First-principles data

## Co2Cu [P2/m], (001) surface, 12.1 Å film
PET-OMat-S (machine-learned potential) results
surface energy: 1.67 J/m²

## ordered CdTe0.75Se0.25 [P-43m, cubic]
PBE results
shear modulus (Hill average): 14.03 GPa
Young's modulus (Hill average): 37.47 GPa
energy of mixing from CdTe and CdSe in the F-43m structure: 9.720 meV/atom
Poisson's ratio (Hill average): 0.335
longitudinal speed of sound in a polycrystal: 3.201 km/s
transverse speed of sound in a polycrystal: 1.593 km/s

## GaAl2P3, slab model of the (010) surface, about 12 Å thick ({110} on the underlying cubic axes), with N for the outermost P
RPBE+D3 results
ionization potential: 4.76 eV

## PbCl2 [Fm-3m, cubic], (110) face, 4.9 Å film
RPBE results
remark: doubtful: it includes the strain energy of another functional's geometry
surface energy: -0.02 J/m²

## TaNbN2 [P-6m2], (11-20) surface, 7.3 Å film
LDA results
density of states within about 0.2 eV of the Fermi level: 0.536 states/eV per atom

## rutile (TiO2), Va_O^0 center, 48-atom cell
PBE results
remark: doubtful: the moment doesn't fit the electron count, so bands are partly filled on this k-mesh
net spin moment of the cell: 1.552 μB
largest spin moment on one atom: 0.234 μB

## BiRuO3 [R3c, rhombohedral]
MACE-MPA-0 (machine-learned potential) results
remark: without LO-TO splitting
highest zone-center phonon frequency: 466 cm⁻¹

## Na2HCl [C2/m, monoclinic], Se_Cl center, under +0.5% of biaxial strain in the (10-10) plane ({211} on the underlying cubic axes), 1 in 9
PBE results
net spin moment of the cell: 0.999 μB
largest spin moment on one atom: 0.472 μB

## alpha-NaS [P-62m, hexagonal], (10-10) face, 4.4 Å film
HSE06@PBE results
electron affinity: 1.94 eV

## TiSi2O6 [C222], neutral Si vacancy, 36-atom cell, from the pure elements
PBEsol results
remark: doubtful
formation energy: 13.23 eV

## AlBN2 [R3m], (11-20) surface, 5.7 Å film
PET-MAD-S 1.6 (machine-learned potential) results
remark: doubtful: the cells may differ in a second way, such as a distortion that only some of them made, so their differences needn't come from the stated change
surface energy: 0.80 J/m²

## AuCu2Sn [Cmcm, orthorhombic], (010) face, 9.6 Å film
PBE results
remark: doubtful
density of states within about 0.2 eV of the Fermi level: 0.372 states/eV per atom